First-principles data

Al3 B1 Ga1 N5 [R3m, no. 160]
functional: PET-OMAD-S (machine-learned potential)
energy of formation: -1.08 eV/atom

Ge1 Mo1 Si2 Ti4 [Imm2, no. 44], +2.4% biaxial strain in the (001) plane
functional: r²SCAN
lattice constant a: 3.768 Å
lattice constant b: 4.363 Å
lattice constant c: 14.96 Å
density: 5.621 g/cm³
mean distance to the nearest neighbour: 2.645 Å
shortest distance from Si to its first shell of neighbours: 2.643 Å